First-principles data

At the HSE level, potassium-doped Hf0.5Zr0.5O2, monoclinic P21/c polymorph, 6.25% cation-site substitution, 4.69% of O sites vacant as compensation (stress-free, one quasi-random Hf15Zr15K2O61 cell) (remark: not checked against measurements) shows a shortest pseudocubic lattice parameter of 5.137 Å, an intermediate pseudocubic lattice constant of 5.213 Å and a pseudocubic long-axis length of 5.332 Å.

According to r²SCAN+rVV10 + harmonic transition-state theory on rescaled r²SCAN geometries and vibrations, F migration by the interstitial mechanism in Ta2AlC (space group P63/mmc) (in the slowest direction, along [001]) (remark: not checked against measurements; one saddle of the network is mostly a move of host atoms, with an assumed prefactor) has a log10 of the diffusion coefficient in m²/s at 100 °C of -116.6, a log10 of the diffusion coefficient in m²/s at 400 °C of -67.3, a log10 of the diffusion coefficient in m²/s at 800 °C of -44.4, an activation energy for diffusion from the Arrhenius slope at 400 °C of 8.21 eV and a log₁₀[D₀/(m² s⁻¹)] at 400 °C of -5.8.

According to HSE06+rVV10 on r²SCAN+rVV10 geometries, single Y atom on S-deficient freestanding monolayer 1T-SnS2, one S atom removed from the top surface (remark: the same calculation in r2SCAN+rVV10 missed its lab check; a lower state that displaces an atom of the sheet isn't counted) has an E_b at the lowest-energy site, relative to the free atom (positive = bound) of 7.01 eV and an energy relative to an adatom on the pristine sheet at its deepest site of -1.17 eV.

At the DD-r²SCAN level, the C-vacancy pair (C_{Al}–V_{O}) in α-alumina (space group R-3c, rhombohedral) (net spin 2 μB at charge -1 and 1 μB at charge -2) (remark: the same atoms are lower as another defect; it has rearranged away from the named sites; such barriers missed their lab check, and real ones can be far lower) shows a classical electron trapping barrier from configuration-coordinate potential energy curves, defect charge -1 before capture of 0.85 eV, an electron capture barrier from Marcus theory (initial charge state -1) of 0.79 eV and a Marcus barrier for hole capture in charge state -2 of 1.97 eV.

At the HSE06 ΔSCF on r²SCAN geometries level, an In atom (with a share of the trapped electrons; neighbours O at 2.17, 2.18, 2.23 and 2.28 Å; nearest metal In at 2.90 Å; 1.86 Å from the defect) at an O vacancy holding one H (charge -1; as H on metal; the missing O was bonded to 2 In and 1 Zn; nearest metals In at 1.8 Å, In at 1.9 Å, Zn at 2.2 Å, Ga at 2.8 Å and Ga at 3.0 Å) in amorphous InGaZnO4 (remark: not checked against measurements; a learned potential made the glass; the structure isn't a minimum in HSE06; it may ionize in a larger cell; metals trap two of the electrons, and in HSE06 such forms are almost never as stable as charge +1; without the cell's charged background, about 0.2 eV higher per unit of positive charge) shows an In 3d XPS binding energy shift vs. the mean over In atoms in the defect-free film of -0.49 eV.

According to rev-vdW-DF2, an adatom of K on free-standing monolayer 1T-SnSe2 has an equilibrium charge state at midgap of 1 e.

According to HSE06 on r²SCAN geometries, a single interstitial Ca atom in a-Si2N2O (Fermi level at mid-gap) (remark: not checked against measurements; a learned potential made the glass; no lower charge was tried; the guest binds to a flaw of the glass in some cells) has a lowest-energy charge state of 0.00 e.

According to DD-PBE0 on HSE06 geometries, the C-Y pair (C_{O}–Y_{Hf}) in baddeleyite-type hafnium oxide (charge +2, spin 1/2, on the O site with 3 Hf at a mean 2.08 Å, about C1 symmetry, nucleus: Hf with 6 O at 2.03 to 2.28 Å and 1 C at 2.52 Å, 2.52 Å from the atom with the most spin) has a spin-up minus spin-down electron count in the atom's Voronoi cell of 0.051 electrons.

According to r²SCAN, Ta at the Σ5 (001) twist grain boundary in bcc Mo (substituting for Mo 1.7 Å from the boundary plane, one solute atom per 0.99 nm²) (remark: this method missed its lab check) has a solute segregation energy, referenced to a substitutional site in bulk Mo (negative values favour segregation) of 0.11 eV.

According to PW6B95-D3(BJ)//ωB97X-D3(BJ), the product complex of the gas-phase protolysis Al(CH3CH(CH3)O)(CH3)2 + CH3C(O)OH → Al(CH3C(O)O)(CH3)2 + CH3CH(CH3)OH (singlet) (remark: not checked against measurements) has a H_rel (298 K, separated reactants as zero) of -151.9 kJ/mol.

According to optB88-vdW//rev-vdW-DF2, the dissociation of adsorbed CHC(O)CCHCO into adsorbed CHC(O)CCHC and O on Ir(100) (remark: not checked against measurements) has a reaction energy E_rxn, non-interacting separate adsorbates of 0.07 eV.

According to r²SCAN+rVV10, one hafnium atom on an unsupported 1H-WSe2 monolayer with two neighbouring columns of selenium removed (at the transition state for passing through) has a distance from the sheet's mid-plane of 0.01 Å, a net atomic charge of Hf from Bader analysis of 1.51 e, a Hirshfeld magnetic moment of Hf of 0.01 μ_B, a spin moment of the whole cell (N↑ − N↓) of 0.0 μ_B, a minimum Hf–Se distance of 2.64 Å and a minimum Hf–W distance of 2.64 Å.

According to PBEsol ΔSCF on HSE06 geometries, a Si atom (bonded to 1 N at 1.87 Å and 3 Si at 2.42 to 2.45 Å; bonded to the added N; 1.8 Å into the Si from the interface) at a Si dangling bond (backed by three Si, a centre of the Pb family) with N in place of the Si (charge 0; 0.8 Å into the Si from the interface) in a stack of Si4O5N2 on Si(001) (remark: atoms' shifts narrowly missed their lab check; one small model of the interface; the frozen core made Si's shifts 12% too large in test molecules) has a Si 2p binding energy shift with respect to the average in the interior of defect-free silicon of 0.92 eV, a ΔE_init(Si 2p) relative to the mean binding energy inside the defect-free Si of 0.83 eV and a contribution of final-state effects to ΔE_B(Si 2p), measured from the mean E_B inside the Si without the defect of 0.09 eV.

According to r²SCAN ΔSCF on HSE06+D3(BJ) geometries, an O atom (bonded to 2 Hf at 1.92 to 1.98 Å with an angle of 116°; 2.4 Å from the defect's centre; 1.2 Å into the amorphous HfO2 from the interface) at an O vacancy (charge +1; spin moment 1 μB; 3.2 Å into the amorphous HfO2 from the interface) in a stack of a-HfO2 on monolayer WS2 (remark: atoms' shifts narrowly missed their lab check; one small model of the interface; the mean of any spin-split line) has an E_B(O 1s, with defect) − E_B(O 1s, same atom without defect) of 0.57 eV.

At the DD-PBE0 level, an O vacancy in amorphous In-Nb oxide (In:Nb = 5:1) (remark: a learned potential made the glass; leaves out levels buried in the valence band; some of its traps are shallow in r2SCAN, and may ionise in a larger cell) shows a σ(occupied KS defect level) over sites, q = 0 of 0.36 eV.

According to LDA, wurtzite AlN with Zn on 16.7% of the cation sites and Ti on 16.7% of the cation sites ((0001) film at -2% biaxial strain, one quasi-random Al32Zn8Ti8N48 cell, uniform polarization reversal through the layered hexagonal structure) (remark: the same calculation in r2SCAN+rVV10 missed its lab check; real films switch at far lower fields) has an E_c,int from the path's maximum slope, forward direction of 36.7 MV/cm and a backward-switching intrinsic E_c, from the steepest gradient of the energy–polarization path of 35.4 MV/cm.

According to r²SCAN-D4//ωB97X-D3(BJ), the gas-phase adduct of Mo(CH2CHCHCH2)2 with SiH2Cl2 preceding oxidative addition to form MoH(CH2CHCHCH2)2(SiHCl2) (triplet) (remark: not checked against measurements) has a H_rel (298 K, separated reactants as zero) of -8.1 kJ/mol.

According to HSE, the Sn-H pair (Sn_{Si}–H_{i}) in α-quartz silica (net spin 1 μB at charge 0 and 0 μB at charge -1) (remark: it has rearranged away from the named sites; such energies were too low in their lab check) has a vertical PL energy, conduction band electron captured by the defect at q = 0 of 1.58 eV, a Franck-Condon photoionization energy for electron release from charge -1 of 4.84 eV, a vertical emission energy for radiative hole capture at charge state -1 of 2.98 eV and a vertical photoionisation energy for hole release from charge state 0 of 6.25 eV.

At the PBEsol on HSE06 geometries level, the S-vacancy pair (S_{P}–V_{Ga}) in 3C-gallium phosphide (charge 0, spin 1, about C3v symmetry) shows a sum of Ga atomic spin populations of 0.23 electrons, a sum of P atomic spin populations of 1.76 electrons and a sum of S atomic spin populations of 0.01 electrons.

According to r²SCAN on HSE06 geometries, the Ta-Y pair (Ta_{Hf}–Y_{Zr}) in HfZrO4 (HZO) (space group Pc, monoclinic) (polar orthorhombic phase, Hf and Zr in alternate (001) planes, charge -1, spin 1/2, about C1 symmetry, nucleus: O with 1 Hf at 2.09 Å, 2 Zr at 2.17 to 2.21 Å and 1 Ta at 2.27 Å, 2.27 Å from the atom with the most spin) (remark: in a test radical the isotropic part was over 25% off the all-electron value) has a ¹⁷O A_iso of -3.34 MHz and an A_dip(¹⁷O) (A∥ = A_iso + 2A_dip) of -3.54 MHz.

According to LAK on r²SCAN geometries, a Zn atom (bonded to 4 O; 3.08 Å from the defect) at interstitial H (charge +1; as a hydroxyl; nearest metals Ga at 2.3 Å, In at 2.5 Å, In at 2.5 Å, Ga at 2.6 Å and Ga at 2.8 Å) in amorphous In-Ga-Zn oxide (In:Ga:Zn = 1:4:1) (remark: such values missed their lab check; a learned potential made the glass) has a nuclear quadrupole coupling constant C_Q of ⁶⁷Zn of 17.8 MHz.

At the ωB97M-V//ωB97X-D3(BJ) level, the gas-phase dissociation ScH(tBu)2⁺ → ScH(tBu) + tBu⁺ (remark: not checked against measurements) shows an energy of dissociation at 0 K of 2.49 eV.

At the r²SCAN+rVV10 level, OH on 1 ML fcc-site H preadsorbed on Co(0001) (coverage 1.19 per nm², intact) (remark: at best metastable, as a reacted form is lower in r2SCAN+rVV10; a bond of the surface opens) shows a d_min(O_ads-Co_surf) of 2.00 Å and a largest-magnitude change in O-H bond length on adsorption (signed) of -0.013 Å.

At the ωB97M-V//ωB97X-D3(BJ) level, the ligand redistribution WH2Br3(g) + SiH4(g) → WH3Br2(g) + SiH3Br(g) (remark: not checked against measurements; strong spin-orbit coupling is left out) shows a doublet TS enthalpy relative to isolated reactants (T = 298 K) of 59.7 kJ/mol.